{"compound": "a-SiO2 with 4.1 F atoms/nm²", "system": "etch step (*O)2SiF2 + H2O(g) → (*O)SiF2(OH) + *OH (H2O breaking the Si-O back bond; once the site has reacted with 1 HF), at the Si that starts bonded to F at 1.56, F at 1.57, O at 1.60 and O at 1.60 Å, whose 1.60 Å bond breaks, 1.45 nm² cell", "method": "rev-vdW-DF2//r2SCAN+rVV10", "remark": "not checked against measurements; one patch of a glass that a learned potential made; one site of one small amorphous model; the surface is metastable, as it has a lower form", "ΔE_ads prior to reaction (< 0 when bound) [eV]": -0.40, "product energy relative to the separated reactants [eV]": -0.39, "energy change on forming the product from the separated reactants at the most favourable site identified [eV]": -0.42}